When the band of the O-H stretch of weakly hydrogen-bonded OH bonded to Si (the higher in wavenumber of 2 such; 2 modes per cell) at the reacting site before the step O-SiMe3* + SiCl4 → O-SiCl3* + SiMe3Cl (earlier: SiMe3(NMe2) binds at O-H and loses NMe2 as HNMe2) on hydroxylated α-cristobalite SiO$_{2}$(101) (single silanols, 4.9 OH/nm²) (1.6 nm² cell) is calculated with PBEsol (remark: such values missed their lab check in r2SCAN+rVV10), the intensity-weighted mean harmonic frequency is 3574 cm⁻¹.